DFT results

Ca2Ni3AlAs4 (space group P-4m2); r2SCAN meta-GGA; electrons per atom (filled shells, Ni 3d): 8.9; band centre from the Fermi level (filled shells, Ni 3d): -2.10 eV; electrons per atom (filled shells, Al 3p): 2.1; electrons per atom (filled shells, As 4s): 1.7; band centre from the Fermi level (filled shells, As 4s): -11.94 eV; electrons per atom (filled shells, As 4p): 4.0
Y2OS2 (space group P21/c, no. 14); r2SCAN meta-GGA; electrons per atom (filled shells, Y 4d): 1.5; band centre from the valence band top (filled shells, Y 4d): -3.12 eV; electrons per atom (filled shells, O 2p): 4.9; band centre from the valence band top (filled shells, O 2p): -3.10 eV; electrons per atom (filled shells, S 3p): 4.8; band centre from the valence band top (filled shells, S 3p): -1.74 eV